Calculated properties

monoclinic ZrO2, oxygen-site carbon neighboring zirconium-site magnesium (CO–MgZr), charge 0, spin 1, on the O site with 3 Zr at a mean 2.09 Å, about C1 symmetry, nucleus: O with 3 Zr at 2.03 to 2.13 Å, 2.76 Å from the atom with the most spin | PBEsol on HSE06 geometries | isotropic ¹⁷O hyperfine coupling a: -6.25 MHz | axial ¹⁷O hyperfine coupling b (A∥ = a + 2b): -2.86 MHz | net spin on the atom (in its Voronoi cell): 0.042 electrons
monoclinic HfO2 (P21/c), oxygen-site carbon neighboring hafnium-site magnesium (CO–MgHf), charge +1, spin 1/2, on the O site with 3 Hf at a mean 2.08 Å, about C1 symmetry, nucleus: O with 4 Hf at 2.12 to 2.27 Å and 1 O at 2.42 Å, 2.47 Å from the atom with the most spin | DD-PBE0 on HSE06 geometries | isotropic ¹⁷O hyperfine coupling a: -9.54 MHz | axial ¹⁷O hyperfine coupling b (A∥ = a + 2b): -2.93 MHz | quadrupole coupling eQVzz/h of ¹⁷O: -0.99 MHz | net spin on the atom (in its Voronoi cell): 0.021 electrons
ordered Hf0.5Zr0.5O2 (Pc), oxygen-site fluorine neighboring hafnium-site titanium (FO–TiHf), polar orthorhombic phase, Hf and Zr in alternate (001) planes, charge -1, spin 1, on the O site with 2 Hf and 1 Zr at a mean 2.11 Å, about C1 symmetry, nucleus: O with 2 Zr at 2.09 to 2.21 Å, 1 Hf at 2.13 Å and 1 Ti at 2.22 Å, 2.22 Å from the atom with the most spin | HSE | isotropic ¹⁷O hyperfine coupling a: 1.14 MHz | axial ¹⁷O hyperfine coupling b (A∥ = a + 2b): -0.91 MHz | quadrupole coupling eQVzz/h of ¹⁷O: -1.23 MHz | field-gradient asymmetry η: 0.67 | net spin on the atom (in its Voronoi cell): 0.037 electrons | net p spin on the atom (in its PAW sphere): 0.005 electrons
theta-Al2O3, aluminum-site magnesium neighboring oxygen-site nitrogen (MgAl–NO), charge +1, spin 1/2, on the O site with 3 Al at a mean 1.83 Å and the Al site with 6 O at a mean 1.93 Å, about C1 symmetry, nucleus: O with 1 N at 1.38 Å and 2 Al at 1.86 to 2.23 Å, 1.38 Å from the atom with the most spin | r²SCAN on HSE06 geometries (remark: in a test radical the isotropic part was over 25% off the all-electron value) | isotropic ¹⁷O hyperfine coupling a: -34.4 MHz | axial ¹⁷O hyperfine coupling b (A∥ = a + 2b): -35.1 MHz
monoclinic Ga2O3, gallium-site iron neighboring gallium-site tin (FeGa–SnGa), charge +1, spin 5/2, on the Ga site with 6 O at a mean 2.00 Å and the Ga site with 6 O at a mean 2.00 Å, about C1 symmetry, nucleus: O with 2 Ga at 1.84 to 1.95 Å and 1 Fe at 1.93 Å, 1.93 Å from the atom with the most spin | HSE | isotropic ¹⁷O hyperfine coupling a: -13.5 MHz | axial ¹⁷O hyperfine coupling b (A∥ = a + 2b): -2.60 MHz | quadrupole coupling eQVzz/h of ¹⁷O: 4.21 MHz | field-gradient asymmetry η: 0.70 | net spin on the atom (in its Voronoi cell): 0.154 electrons | net s spin on the atom (in its PAW sphere): 0.008 electrons
hexagonal La2O3, oxygen-site nitrogen neighboring lanthanum-site silicon (NO–SiLa), charge +1, spin 1/2, on the O site with 6 La at a mean 2.73 Å, about Cs symmetry, nucleus: O with 1 Si at 1.65 Å and 3 La at 2.67 to 2.82 Å, 3.15 Å from the atom with the most spin, mean of 2 alike | r²SCAN on HSE06 geometries (remark: this charge is never the stable one; in a test radical the isotropic part was over 25% off the all-electron value) | isotropic ¹⁷O hyperfine coupling a: -5.68 MHz | axial ¹⁷O hyperfine coupling b (A∥ = a + 2b): -2.95 MHz
alpha-quartz SiO2 (P3221), silicon-site germanium neighboring oxygen-site sulfur (GeSi–SO), charge +1, spin 1/2, about C1 symmetry, nucleus: O with 2 Si at 1.62 to 1.63 Å, 3.04 Å from the atom with the most spin | r²SCAN on HSE06 geometries (remark: in a test radical the isotropic part was over 25% off the all-electron value) | isotropic ¹⁷O hyperfine coupling a: -15.0 MHz | axial ¹⁷O hyperfine coupling b (A∥ = a + 2b): -5.99 MHz
zircon-type HfSiO4, hafnium-site cobalt (CoHf), charge 0, spin 5/2, about Cs symmetry, nucleus: O with 1 Si at 1.63 Å, 1 Co at 1.98 Å and 1 Hf at 2.23 Å, 1.98 Å from the atom with the most spin | r²SCAN on HSE06 geometries (remark: in a test radical the isotropic part was over 25% off the all-electron value) | isotropic ¹⁷O hyperfine coupling a: -16.8 MHz | axial ¹⁷O hyperfine coupling b (A∥ = a + 2b): -2.26 MHz
cubic Y2O3 (Ia-3), Ca on Y's site next to N on O's site, charge -1, spin 1/2, on the Y site with 6 O at a mean 2.28 Å, about C1 symmetry, nucleus: O with 3 Y at 2.23 to 2.29 Å and 1 Ca at 2.31 Å, 3.03 Å from the atom with the most spin | r²SCAN on HSE06 geometries (remark: in a test radical the isotropic part was over 25% off the all-electron value) | isotropic ¹⁷O hyperfine coupling a: -5.09 MHz | axial ¹⁷O hyperfine coupling b (A∥ = a + 2b): -3.31 MHz
monoclinic InGaZnO4 (P2/m), gallium-site iridium (IrGa), Ga and Zn ordered in rows, charge 0, spin 1, about Cs symmetry, nucleus: O with 1 Ga at 1.86 Å, 1 Zn at 1.99 Å and 1 Ir at 2.02 Å, 2.02 Å from the atom with the most spin, mean of 2 alike | r²SCAN on HSE06 geometries (remark: in a test radical the isotropic part was over 25% off the all-electron value) | isotropic ¹⁷O hyperfine coupling a: -27.7 MHz | axial ¹⁷O hyperfine coupling b (A∥ = a + 2b): 4.98 MHz